Computed values

Within r2SCAN+SOC, orthorhombic Al2 Ba2 Ge1 Si1 Zn4 in #38 (-2.25% strain applied along the [001] axis) is found to have a density of electronic states g(E) within roughly 0.2 eV on either side of the Fermi level of 0.370 states/eV per atom, an E(ε) − E(0) of 2.360 meV atom⁻¹ and a uniaxial stress (+ tensile, − compressive) of -1.644 GPa.

Within r2SCAN+SOC, tetragonal Pd-Ag-Al compound Pd2Ag2Al in #139 is found to have a density of electronic states g(E) within roughly 0.2 eV on either side of the Fermi level of 0.250 states/eV per atom.

Within N12, LaAu4Zn in F-43m is found to have a density of electronic states g(E) within roughly 0.2 eV on either side of the Fermi level of 0.589 states/eV per atom.

trigonal Al3 As1 Bi3 Ga1 in #156 was studied in r2SCAN meta-GGA, where its density of electronic states g(E) within roughly 0.2 eV on either side of the Fermi level equals 0.055 states/eV per atom.

Within DFT-LDA, trigonal Pt-Au-Cu compound Pt3Au2Cu in #164 (-1% strain applied along the [1-100] axis) is found to have a density of electronic states g(E) within roughly 0.2 eV on either side of the Fermi level of 0.548 states/eV per atom.

Within r2SCAN meta-GGA, 1T-titanium diselenide (under +1.5% shear between [1-100] and [0001]) is found to have a density of electronic states g(E) within roughly 0.2 eV on either side of the Fermi level of 0.233 states/eV per atom and a mean magnitude of the group velocity on the Fermi surface of 3.272 10⁵ m/s.

Within v2-sregTM, trigonal Sc-Mn-Co-Sn compound Sc2MnCo2Sn in #164 is found to have a density of electronic states g(E) within roughly 0.2 eV on either side of the Fermi level of 0.416 states/eV per atom, a spin polarization near EF of 28.74 % and a largest on-site spin moment of 3.263 μB.

Within SOGGA, FeNi4 in Immm is found to have a density of electronic states g(E) within roughly 0.2 eV on either side of the Fermi level of 1.176 states/eV per atom, a spin polarization near EF of -72.02 % and a largest on-site spin moment of 2.629 μB.